When tantalum pentoxide in Pmmn, no. 59 is calculated with SevenNet-l3i5 (machine-learned potential) (remark: doubtful), the energy relative to the Pmm2 structure is -43.60 meV/atom.
We ran DFT-r2SCAN on PZT 50/50 in P4mm, no. 99 and found that its energy relative to the Pmm2 structure is -9.08 meV/atom.